| compound | space group | method | result |
|---|---|---|---|
| Ti8O15 | #1 | DFT-HSE06 | sizes of the largest moments within atomic spheres (Ti) 0.61 μB |
| Y3Mg2Pd3 | P63/mcm | DFT-r2SCAN | shear modulus 23.9 GPa; Young's modulus 63.9 GPa; Poisson ratio 0.33; density 6.04 g/cm³; hydrostatic bulk modulus 64.6 GPa; universal anisotropy index 0.33 |
| Au2Cs3I7 | #139 | r2SCAN+rVV10 | nearest neighbours (Au–I) 2.86 Å; nearest neighbours (Cs–I) 3.81 Å |
| bismuth sesquioxide | #43 | DFT-r2SCAN | electron mass (along a) 0.90 m_e; electron mass (along b) 0.95 m_e; electron mass (along c) 1.6 m_e |
| NpTl2O2F4 | #12 | r2SCAN+U | volume 18 Å³ per atom |
| Sn2CoSc6 | #189 | DFT-r2SCAN | mean Bader charge (Sc) 1.29 e; mean Bader charge (Co) -3.30 e; mean Bader charge (Sn) -2.23 e |
| MgCoCm2O6 | P21/c | r2SCAN+U | mean Bader charge (Mg) 1.75 e; mean Bader charge (Co) 1.68 e; mean Bader charge (Cm) 2.13 e; mean Bader charge (O) -1.28 e |
| InAg4Sc | #191 | DFT-r2SCAN | electrons per atom (filled shells, In 5p) 2.8; band centre from the Fermi level (filled shells, In 5p) -2.64 eV |
| C14H8Br2 | #15 | r2SCAN+rVV10 | nearest neighbours (C–H) 1.08 Å; nearest neighbours (C–C) 1.36 Å; nearest neighbours (C–Br) 1.89 Å |
| Ga4ZnRh3Y2 | #115 | DFT-r2SCAN | nearest neighbours (Rh–Ga) 2.49 Å; nearest neighbours (Zn–Ga) 2.51 Å; nearest neighbours (Y–Rh) 3.06 Å |
| AgYS2 | #62 | DFT-HSE06 | computed band gap 3.2 eV |
| IrNa2Rb3O6 | #12 | DFT-r2SCAN | nearest neighbours (Ir–O) 1.92 Å; nearest neighbours (Na–O) 2.43 Å; nearest neighbours (Rb–O) 2.69 Å |
| In6Zr5Mg | #12 | DFT-r2SCAN | mean Bader basin volume (Mg) 7.0 Å³; mean Bader basin volume (Zr) 18.8 Å³; mean Bader basin volume (In) 26.8 Å³ |
| U2AcK3O9 | #164 | r2SCAN with spin–orbit coupling | valence spin splitting 0.00 meV; valence spin splitting coefficient α 0.00 eV Å; conduction spin splitting 0.00 meV; conduction spin splitting coefficient α 0.00 eV Å |
| U2Tl3KS6 | #12 | r2SCAN+rVV10 | electron density of states mass 8.7 m_e; effective density of conduction states at 300 K 6.4e+20 per cm³; distance to the next conduction band of its spin 0.04 eV; hole mass 2.8 m_e; hole density of states mass 3.6 m_e; effective density of valence states at 300 K 1.7e+20 per cm³ |
| PdCu4Sb | F-43m | DFT-r2SCAN | mean Bader charge (Pd) -0.26 e; mean Bader charge (Cu) 0.00 e; mean Bader charge (Sb) 0.26 e |